| crystal | system | theory | remark | stable charge across the gap of Si [e] |
|---|---|---|---|---|
| V_O near the SiO2/Si(111) interface | 3.3 Å into the amorphous SiO2 from interface 1, at a site bonded to 2 Si | r2SCAN meta-GGA | one site in one model; shallow levels aren't counted | 0.00 |
| regular Hf atom (as a self-trapping site) near the interface of HfO2/SiO2 on Si(110) | 1.8 Å into the amorphous HfO2 from interface 3, the second interface of SiO2 with HfO2, at a site bonded to 5 O | HISS | one site in one model; shallow levels aren't counted | 0.00 |